First-principles data

[harmonic transition-state theory on optB88-vdW//rev-vdW-DF2] elementary step CH₃C(C)CCH₃* + * → CH₃C(C)CCH₂* + H* on Ru(0001) (remark: the same calculation in rev-vdW-DF2 missed its lab check on barriers): log10 of the forward rate constant in s⁻¹ at 200 °C = 9.7, log10 of the forward rate constant in s⁻¹ at 300 °C = 10.2, log10 of the forward rate constant in s⁻¹ at 400 °C = 10.7, log10 of the backward rate constant in site⁻¹ s⁻¹ at 300 °C and unit coverages = 7.4
[HSE06 on r2SCAN+rVV10 geometries] germanium-doped tetragonal-phase ZrO₂ (P42/nmc), doping level 6.25% of cation sites, 0% biaxial strain relative to the polar phase's (111) plane, lowest-energy orientation for this phase, one Zr₃₀Ge₂O₆₄ SQS cell (remark: the same calculation in r2SCAN+rVV10 missed its lab check): relative energy with respect to the ferroelectric Pca2_1 film = -10.9 meV per formula unit
[transition-state theory on r2SCAN+rVV10] clean Mo(110) surface, reaction MoO2Cl2 → MoOCl2* + O* at a full inhibitor layer of hexafluoroacetylacetone (enol) (bound by Hhfac → C5HO2F6* + ½ H2; 2.6 per nm²), 1.54 nm² supercell, gas pressure 10 Pa (remark: not checked against measurements; from a constrained structure, not a true saddle; other bonds change too; the inhibitors move aside, over an unknown barrier; the rate leaves out the wait in a deeper state, so may be far too fast; the top may be a constrained point on the way into the layer; with estimated vibrations): log10 of the net rate per site in s⁻¹ at 250 °C, for this reaction in the absence of competing ones = -6.9, log10 of the net rate per site in s⁻¹ at 400 °C, for this reaction in the absence of competing ones = -5.5, log10 of the net rate per site in s⁻¹ at 550 °C, for this reaction in the absence of competing ones = -4.5
[HSE06-D3(BJ)//r2SCAN+rVV10] fluorine-passivated Si(100)-2×1 surface with one fluorine atom on each dimer atom, etch step F2(g) → F (on a further Si and a further Si) + F (on the site's neighbour Si), with the surface's Si-Si parted (the first reaction of F2 near the Si-Si dimer bond of (*O)2(*SiF)SiF; O inserted in two of its back bonds), A_cell = 1.18 nm² (remark: its k-points omit Γ, so the gap may be too wide): computed E_gap (thin slab, incl. surface states, before reaction) = 2.03 eV, highest occupied level of the slab relative to the vacuum level before reaction = -7.17 eV, slab LUMO energy vs. vacuum before the reaction step = -5.15 eV, computed thin-slab band gap including surface states at the transition state = 1.37 eV, computed E_g of the thin slab with adsorbed products, surface states included = 1.70 eV
[B2GP-PLYP-D3(BJ)//ωB97X-D3(BJ)] gas-phase dissociative ionization e⁻ + W(vinyl)Cl5 → W(vinyl)Cl4⁺ + Cl + 2 e⁻ (remark: not checked against measurements): 0 K thermochemical threshold energy = 10.01 eV
[r2SCAN+rVV10] dimethylaluminum chloride on clean NiO(100), 0.73 intact molecules per nm² (remark: no Hubbard U): adsorbate charge state from Bader charge analysis (net charge, electron gain negative) = 0.17 e, vacuum level shift upon adsorption = 0.30 eV, absolute value of the Hirshfeld magnetic moment on the adsorbate = 0.07 Bohr magnetons
[transition-state theory on optB88-vdW//r2SCAN+rVV10] a-Si₃N₄ slab terminated by NH₂ (4.3 nm⁻²) and NH (4.3 nm⁻²), (1,3-cyclohexadiene)(p-cymene)ruthenium adsorbed on a full inhibitor layer of acetylacetone (enol) (bound by Hacac + NH2* → C5H7O2* + NH3; 3.4 per nm²), less one molecule per cell,, 1.16 nm² supercell, gas pressure 10 Pa (remark: not checked against measurements; crowded by its periodic images; one patch of a glass that a learned potential made; the slab has a lower form; with estimated vibrations): log10(θ) at adsorption-desorption equilibrium for the intact molecule, 250 °C, reactions ignored = -4.7
[B2GP-PLYP-D3(BJ)//ωB97X-D3(BJ)] Hf(NH₃) → Hf + NH₃ (gas phase) (remark: not checked against measurements; an atom's spin-orbit lowering may be too small): D_0 = 0.60 eV
[r2SCAN+rVV10] amorphous SiO2 with 4.1 OH per nm², loss peak (mostly the O-H stretch of hydrogen-bonded OH bonded to Si; the lower in wavenumber of 2 such) in the infrared difference spectrum (after less before, reacting groups only, field normal to the surface, 20 cm-1 line width) of the step O-H* + SiMe3Cl → O-SiMe3* + HCl, 1.5 nm² cell (remark: such values missed their lab check in r2SCAN+rVV10; one small patch, and a learned potential made the glass; the product may have lower forms): harmonic vibrational frequency = 3512 cm⁻¹
[ωB97M-V//ωB97X-D3(BJ)] gaseous SiF3Br, name: bromotrifluorosilane: adiabatic ionisation potential (AIP) = 11.46 eV
[HSE06 on r2SCAN geometries] amorphous In-Ga-O with In:Ga = 1:1, Ga atom (bonded to 4 O; 3.73 Å from the defect) at interstitial H (charge -1; as H on metal; nearest metals Ga at 1.6 Å, In at 1.8 Å, Ga at 3.3 Å, In at 3.3 Å and In at 3.5 Å) (remark: such values missed their lab check; a learned potential made the glass; usually not the lowest form at this charge; includes a lasting rearrangement of the glass): C_Q (e²qQ/h) of ⁷¹Ga = -14.0 MHz
[r²SCAN] zinc-blende SiGe (space group #216), Ag on the Si site, ordered alloy, ground-state structure in each charge state (remark: the spin is unsure; not checked against measurements): relaxation volume in charge state -1 with the Fermi level at the valence band maximum = 6.8 Å3, defect relaxation volume in charge state -1 at E_F = E_CBM = 9.6 Å3, biaxial strain coefficient of the defect formation energy ((001) plane, tensile positive), lowest value over all orientations, charge state -1, Fermi energy at the valence-band edge = -82 meV/%, maximum dE_f/dε over defect orientations for biaxial tensile strain in the (001) plane, q = -1, E_F at the VBM = -28 meV/%, rate of change of the formation energy with uniaxial-stress tensile strain along [110], q = -1, Fermi energy at the valence band edge, lowest value over orientations = -50 meV/%, max ∂E_form/∂ε for [110] uniaxial stress, tension positive, maximum taken over orientations, charge state q = -1, ε_F = VBM = -14 meV/%
[HSE06 (relaxed in HSE06)] interstitial H in amorphous In-Zn oxide (In:Zn = 5:1), mean over sites (remark: a learned potential made the glass; not checked against measurements; leaves out levels buried in the valence band, so may be too shallow; some of its traps are shallow in r2SCAN, and may ionise in a larger cell): filled Kohn-Sham defect level relative to the conduction band minimum (charge -1, as a hydroxyl beside two trapped electrons) = -0.66 eV
[HSE06 ΔSCF] SiO₂ on Si₀.₇₅Ge₀.₂₅(001) biaxially strained to the Si lattice constant, Ge atom (bonded to 3 Si at 2.43 to 2.65 Å and 1 Ge at 2.46 Å; 2.0 Å from the defect's centre; 5.8 Å into the Si0.75Ge0.25 from the interface) at a Si vacancy (charge -1; spin moment 1 μB; 4.8 Å into the Si0.75Ge0.25 from the interface) in a stack (remark: atoms' shifts narrowly missed their lab check; one small model of the interface; the alloy is an ordered stand-in; the mean of any spin-split line; not converged with the cell's size): ΔE_B(Ge 2p) relative to the same atom in the defect-free system = -0.33 eV
[ωB97M-V/SMD//B3LYP-D4] first intermediate in the aqueous cleavage of the Si-N bond of Si(OSiH3)(NH2)2-NHSiH3 (a cluster model of silicon oxynitride) by water (helped by H3PO4), 3 further explicit waters, etchant at 1 mol/L, associative path; at this point: adduct: WBI of the Si–N bond to the leaving group = 0.78, IAO partial charge of the central Si = 1.75 e, leaving N atom charge (IAO) = -1.17 e
[CCSD(T)//ωB97X-D3(BJ)] the gas-phase dissociative electron attachment e⁻ + SiH2Me → SiHMe + H⁻ (remark: not checked against measurements): 0 K thermochemical threshold energy = 2.14 eV
[HISS] V_O near the interface of SiO₂ and Si₃N₄, with SiO₂ on top, 1.4 Å deep in a-SiO₂ from interface 2, bonded to 2 Si, for E_F at the valence band edge of a-Si₃N₄ and O₂ molecules as the reservoir (remark: one site in one model; the defect moves or rebonds away from this site; not checked against measurements): defect formation energy in charge state 0 = 6.11 eV
[HSE] interstitial oxygen near the interface between amorphous Al₂O₃ and the underlying amorphous InGa₃Zn₂O₈, 2.9 Å deep in the amorphous Al₂O₃ measured from interface #2, number of Al bonds 4 for charge +2 e and 3 for charge -2 e (remark: one site in one model; a metastable level; the glass itself may hold the carrier; this method missed its lab check; includes rebonding): vertical charge transition level above the VBM of amorphous InGa₃Zn₂O₈ (charge -1 → -2) = 3.70 eV, relaxation energy after the vertical transition from charge -1 to -2 = 1.84 eV, vertical charge transition level above the VBM of amorphous InGa₃Zn₂O₈ (charge -2 → -1) = 0.50 eV, relaxation energy after the vertical transition from charge -2 to -1 = 1.36 eV, mass-weighted atomic displacement on charge capture or emission, ΔQ (-1/-2) = 7.0 amu^½ Å
[ωB97X-D3(BJ)] transition state of the gas-phase abstraction Ti(N(CH3)2)4 + CH3 → Ti(CH3NCH2)(N(CH3)2)3 + CH4, on the doublet potential energy surface: breaking carbon–hydrogen bond distance = 1.26 Å, Mayer bond order of the breaking C–H bond = 0.62, d(C–H) of the forming bond = 1.48 Å, C–H Mayer bond order (forming bond) = 0.42
[HSE06 (partly with r2SCAN force constants) + T-matrix and Boltzmann transport] gallium nitride, B on the N site, q = +4, B relaxed into a vacancy–B_i-like complex, phonon–electron scattering omitted, n_def = 1 × 10^20 cm^-3, directional avg. (remark: the same calculation in r2SCAN missed its lab check on dopants that give free carriers; the defect's scattering is probably a little low; from a small supercell, whose images affect the defect strongly; the force constants are rough): relative decrease in lattice thermal conductivity κ_L at 300 K = 77 %, excess thermal resistivity at 300 K = 14 m K/kW
[r²SCAN] amorphous InGaZnO₄ quenched at 3 K/ps, O atom (bonded to 1 In, 1 Ga and 2 Zn; 2.93 Å from the defect) at an O vacancy holding one H (charge +1; as H on metal; the missing O was bonded to 2 In, 1 Ga and 1 Zn; nearest metals Ga at 1.6 Å, Zn at 2.0 Å, In at 2.2 Å, In at 2.6 Å and Zn at 3.3 Å) (remark: not checked against measurements; a learned potential made the glass; without the cell's charged background, about 0.2 eV higher per unit of positive charge; with the core hole its sign may differ): O 1s BE shift (initial state only) vs. mean O BE of the defect-free film = 0.27 eV, initial-state O 1s core-level binding energy shift relative to the same atom in the defect-free structure = 0.29 eV
[a mean-field microkinetic model on r2SCAN+rVV10//rev-vdW-DF2 (worse than guessing on published processes)] thermal ALD of Al3Sc on Al/Sc-terminated Al3Sc(111) from Sc(acac)3, then AlH3(N(CH3)3), doses: 10 Pa for 2 s then 100 Pa for 10 s, with 5 s purges, acac: acetylacetonate (remark: this model missed its lab check; the model has no sink for the precursor's carbon, so any that stays limits growth; saturation is unsure, as dense layers rebuild the surface; the cycles deposit an excess of the co-reactant's metal, with solid AlN favoured; the co-reactant alone keeps depositing its own metal): net Al atom uptake per ALD cycle at 400 °C = 2.3e+06 atoms/nm², net Sc atom uptake per ALD cycle at 400 °C = 0.022 atoms/nm²
[r2SCAN+rVV10] antipolar orthorhombic (Pbca) HfO2 with Mg on 3.12% of the cation sites and compensating vacancies on 1.56% of the O sites, clamped to the polar phase's (111) plane at -2% biaxial strain, in its own lowest orientation, one quasi-random Hf31MgO63 cell: mean net Bader charge of Mg = 1.76 e, mean net Bader charge of Hf = 2.72 e, mean net Bader charge of O = -1.37 e
[ωB97M-V//ωB97X-D3(BJ)] gas-phase dissociation TiF4(NHMe2)⁺ (in loosely held pieces) → TiF3(NHMe2)⁺ + F (remark: not checked against measurements): E_diss at 0 K = 3.41 eV
[HISS] oxygen vacancy (V_O) in amorphous gallium zinc oxide with Ga:Zn = 5:1, 174-atom supercell, sample 4 (remark: a learned potential made the glass; not checked against measurements): +2/0 transition level depth below the conduction band edge, from the global-minimum site of each charge state = 1.04 eV
[r2SCAN+rVV10//rev-vdW-DF2] reaction Mo((CH3)3CN)2(N(CH3)2)2(g) + Si2H6(g) → MoSi2(s) + (CH3)3CNH2(g) + CH3C(CH2)CH3(g) + 2 CH3NCH2(g) + 2 H2(g) + NH3(g) (remark: this method missed its lab check, putting depositions too far uphill): electronic energy of reaction = -0.35 eV, free energy change of the reaction at 200 °C, 1 bar of each gas = -3.72 eV, free energy change of the reaction at 300 °C, 1 bar of each gas = -4.39 eV, free energy change of the reaction at 400 °C, 1 bar of each gas = -5.05 eV
[PBE0-D3(BJ)//ωB97X-D3(BJ)] gaseous ZrF, name: zirconium monofluoride (remark: a ground state's spin is unsure): vertical ionization energy = 6.58 eV
[PBE0-D3(BJ)] gas-phase reaction AlCl2(dmae) → AlCl2 + dmae, dmae: 2-dimethylaminoethoxo (remark: not checked against measurements): bond strength as the dissociation enthalpy at T = 298 K = 561.9 kJ/mol, reaction entropy at 298 K and 1 bar = 213 J/(mol K)
[r2SCAN+rVV10] Ca-substituted polar orthorhombic Hf₀.₅Zr₀.₅O₂ with Ca on 3.12% of cation sites and 1.56% of the O sites vacant to compensate it, (001) film, +2% biaxial strain, Zr₁₆Hf₁₅CaO₆₃ SQS cell, homogeneous polarization switching via the tetragonal phase (remark: not checked against measurements; the tetragonal structure is no minimum here, so the path may pass by others): switching barrier E_b = 48.5 meV per formula unit, energy of the switched state relative to the initial state, with the dopant sites unchanged = 13.2 meV per formula unit, half of the polarisation reversal 2P_s along the c-axis = 41.9 μC/cm²
[RPBE//r2SCAN+rVV10] clean TiN(100) surface, reaction Si2Cl6 → Si(SiCl3)Cl2* + Cl*, in-plane cell area 1.16 nm² (remark: r2SCAN+rVV10 missed its lab check on barriers; a lower path may exist; an unconfirmed saddle; the adsorbed molecule has a nearly broken bond): ΔE‡ (from the adsorbed state) = 0.19 eV
[G0W0@r2SCAN + r2SCAN relaxation energies] wurtzite ZnO (space group P63mc), P on O's site (remark: the host's gap may be too narrow; not converged with the cell's size; not checked against measurements): ε(-1/0) − E_v = 2.08 eV; vs expt.: ZnO (P63mc): defect level above the valence band 0.13 eV (for P, acceptor, O site)
[ωB97M-V/SMD//B3LYP-D4 with no outer waters] aqueous conversion of [Ce(C6H4O2)(H2O)7]⁺ (tricapped trigonal prismatic, doublet, ligand bound by 2 phenolic O) to [Ce(C6H4O2)(H2O)5]⁺ (capped trigonal prismatic, doublet, ligand bound by 2 phenolic O), balanced by liquid water; ligand, in any protonation state: catecholate (remark: not checked against measurements): standard Gibbs energy change (ΔG°, 25 °C) = -10.4 kJ/mol